Simulation summary

| Crystal | Space group | Method | Result |
|---|---|---|---|
| Cs2NaTaTeSe3 | Cm | r²SCAN | avg. NN distance (Se) 2.399 Å; avg. NN distance (Te) 2.653 Å |
| monoclinic Al₂La₂SeS₃ | Pm | HSE06 | avg. NN distance (Se) 2.415 Å; avg. NN distance (S) 2.529 Å |